{"compound": "aluminium nitride (AlN)", "system": "B-Sc pair (B_Al–Sc_Al), charge state +1, Cs symmetry", "method": "DFT (r2SCAN)", "mean distance from B to 3 N neighbours (for the defect's B) [Å]": 1.515, "net spin moment [μB]": 1}